Simulation summary

* NbTaP₂ [#8]: r2SCAN+rVV10 average DOS within approximately ±0.4 eV of the Fermi level 0.187 states/eV per atom
* Bi3SbTe6 [Pm]: LDA theoretical band gap 0.28 eV
* As2Sb2SeTe5, sheet: PBEsol+D3(BJ) theoretical band gap 0.33 eV
* SnGe₂Si₃N₈ [#5], neutral Si on the Ge site (Si_{Ge}), 28-atom simulation cell, with respect to the elemental phases: MACE-MPA-0 (machine-learned potential) E_form -2.19 eV
* wurtzite indium antimonide(101̄0) surface [#186], 11.9-Å-thick slab: WC electron affinity χ 3.82 eV [measured: InSb (cubic, F-43m): electron affinity = 4.59 eV]
* Al₃InNAs₃ [#8], neutral In on the As site (In_{As}) (site 1 of 2), 32-atom host supercell: PBEsol (remark: doubtful) M_tot per cell 0.168 μB, maximum local spin moment 0.026 μB
* Mo3ReS8 [Pmm2], Cr substituting for Mo (site 3 of 3), 1 in 6: LDA (remark: doubtful) average DOS within approximately ±0.4 eV of the Fermi level 0.271 states/eV per atom
* CuNi(112̄0) surface [#187], 6.2-Å-thick slab: EAM (force field) surface energy σ 1.83 J/m^2